{"formula": "NNb2", "sg": "P-31m", "case": "bound H–vacancy pair, with the vacancy on the Nb site,, H next to 3 Nb and 1 N", "xc": "r2SCAN+rVV10 on rescaled r2SCAN geometries", "remark": "not checked against measurements", "interstitial H–vacancy binding energy without zero-point correction (positive = attractive) [eV]": 0.42, "trapping energy of interstitial hydrogen at the vacancy (positive if trapping is favourable, including r2SCAN zero-point energy) [eV]": 0.37}
{"formula": "aqueous [Co(P2O7)(H2O)4]²⁻", "case": "octahedral, quartet, ligand bound by 2 phosphoryl O; ligand, in any protonation state: pyrophosphate", "xc": "B3LYP-D4/C-PCM with no outer waters", "bond length from Co to the ligand's phosphoryl O [Å]": 2.077, "minimum Co–O(H2O) bond distance [angstrom]": 2.151, "maximum Co–O(water) bond length [angstrom]": 2.163}